Calculated properties

crystal, system, functional, remark, result
amorphous SiO2 film surface with an areal OH density of 4.1/nm², "reaction O-H* + MoCl5 → O-MoCl4* + HCl at a full inhibitor layer of pivalic acid (bound by tBuCOOH + OH* → C5H9O2* + H2O; 2.8 per nm²), less one molecule per cell,, at a gas pressure of 10 Pa, in a 1.45 nm² simulation cell", transition-state theory on rev-vdW-DF2//r²SCAN+rVV10, not checked against measurements; one patch of a glass that a learned potential made; the slab has a lower form; with estimated vibrations, "Arrhenius E_a of the reaction from the adsorbed state at 400 °C 1.06 eV; log10 k_fwd (k_fwd in s⁻¹, adsorbed reactant) at 400 °C 5.3; base-10 logarithm of the reverse rate coefficient in s⁻¹ at 400 °C 8.8; Arrhenius activation energy for desorption of the gaseous product at 400 °C 0.17 eV; log10 k in s⁻¹ for the product desorption step at 400 °C 13.1; log10 of the reaction probability per surface collision at 400 °C -5.8"
amorphous Si3N4 with 4.3 NH2 and 4.3 NH per nm², "reaction MoF6 → MoF5* + F* at a full inhibitor layer of acetic acid (bound by AcOH + NH2* → C2H3O2* + NH3; 4.3 per nm²), 1.16 nm² cell, gas at 10 Pa", transition-state theory on HSE06-D3(BJ)//r²SCAN+rVV10, "not checked against measurements; from a constrained structure, not a true saddle; its edge-sharing tetrahedra may be unusually reactive; its electronic state is in doubt; one patch of a glass that a learned potential made; the slab has a lower form; with estimated vibrations", "Arrhenius E_a of the reaction from the adsorbed state at 400 °C 0.30 eV; log10 k_fwd (k_fwd in s⁻¹, adsorbed reactant) at 400 °C 8.8; log₁₀ of the forward reaction rate per surface site (s⁻¹) at 400 °C, back reaction ignored -1.1"